According to r2SCAN+rVV10, fluorinated bixbyite In2O3(111), with 3.4 bridging F per nm², after adsorbing 3.4 HF per nm² (1.78 nm² cell) (remark: a rebuilt layer, which a real surface needn't reach) has a mean Bader charge (added H bonded to 1 O) of 0.63 e and a mean H-O bond length (added H bonded to 1 O) of 0.980 Å.

At the r2SCAN+rVV10 level, a rearranged OH-bearing amorphous InGaZnO4 surface at an adsorbed HCl coverage of 5.2 nm⁻² (A = 1.16 nm² per surface cell) (remark: a rebuilt layer, which a real surface needn't reach; one patch of a glass that a learned potential made) shows a mean Bader charge (added Cl bonded to 1 Zn) of -0.68 e and a mean Cl-Zn bond length (added Cl bonded to 1 Zn) of 2.270 Å.